{"compound": "ordered ZnSe0.6Te0.4", "space_group": "R3m", "method": "optB86b-vdW", "hole eff. mass (directional harmonic avg.) [mₑ]": 0.191}